DFT results

Compound & Symmetry & Method & Result & expt. \\
\hline
YNi2ScO6 & R3, No. 146 & r2SCAN & calculated density 5.53 g/cm3; energy above the lowest-energy combination of other phases 69 meV per atom; atomization energy per atom 5.87 eV/atom & - \\
VGaAl2 & I-4m2, No. 119 & r2SCAN & calculated density 5.08 g/cm3; atomization energy per atom 3.98 eV/atom; DOS at the Fermi level 0.167 per eV per atom & - \\
YScAu2Si2 & P-6m2, No. 187 & r2SCAN & calculated density 8.57 g/cm3; energy above the lowest-energy combination of other phases 31 meV per atom; atomization energy per atom 4.89 eV/atom; DOS at the Fermi level 0.16 per eV per atom & - \\
LiZnVO4 (lithium zinc vanadate) & Pc, No. 7 & r2SCAN & calculated density 3.41 g/cm3; energy above the lowest-energy combination of other phases 31 meV per atom; atomization energy per atom 5.02 eV/atom & LiZnVO4 (spinel, Fd-3m): density 4.34 g/cm³ (high-pressure spinel form, X-ray density) \\
PuB6 & Pm-3m & r2SCAN & calculated density 7.37 g/cm3; energy above the lowest-energy combination of other phases -69 meV per atom; atomization energy per atom 6.28 eV/atom; DOS at the Fermi level 0.36 per eV per atom & density 7.25 g/cm³ (approximate) \\
CaPdZn & Pnma, No. 62 & r2SCAN & calculated density 5.88 g/cm3; energy above the lowest-energy combination of other phases -16 meV per atom; atomization energy per atom 3.20 eV/atom; DOS at the Fermi level 0.35 per eV per atom & - \\
η-aluminum fluoride & - & r2SCAN+rVV10 & calculated density 2.51 g/cm3; energy above the lowest-energy combination of other phases 37 meV per atom; atomization energy per atom 5.47 eV/atom & AlF3 (R-3c): density 3.197 g/cm³ (293 K), cohesive energy 5.35 eV per atom (heats of formation) \\
NaSbBr2F2 & P-1, No. 2 & r2SCAN & calculated density 4.21 g/cm3; energy above the lowest-energy combination of other phases 20 meV per atom; atomization energy per atom 3.20 eV/atom & - \\
KMgGeP2 & C2/m & r2SCAN+rVV10 & calculated density 2.79 g/cm3; atomization energy per atom 3.29 eV/atom & - \\
NaMgPtH6 & F-43m, No. 216 & r2SCAN & calculated density 5.19 g/cm3; atomization energy per atom 2.74 eV/atom; DOS at the Fermi level 0.19 per eV per atom & - \\
GeSbTe2Cl & R3m, No. 160 & r2SCAN+rVV10 & calculated density 5.36 g/cm3; atomization energy per atom 2.95 eV/atom & - \\
V3AuN & Pm-3m & PBEsol & calculated density 10.02 g/cm3; DOS at the Fermi level 1.12 per eV per atom & - \\